| compound | system | theory | remark | electron-impact ionization rate coefficient (Maxwellian electrons, kT = 2 eV) [m³/s] | electron-impact ionization rate coefficient (Maxwellian electrons, kT = 3 eV) [m³/s] | electron-impact ionization rate coefficient (Maxwellian electrons, kT = 5 eV) [m³/s] | electron-impact ionization rate coefficient (Maxwellian electrons, kT = 10 eV) [m³/s] |
|---|---|---|---|---|---|---|---|
| gaseous CoCl2(NH2) | name: amidodichlorocobalt | binary-encounter-Bethe (BEB) theory on Hartree-Fock orbitals with an ωB97M-V threshold | not checked against measurements; Hartree-Fock's electronic state differs from DFT's, so it's rougher | 2.7e-16 | 2.4e-15 | 1.6e-14 | 8.1e-14 |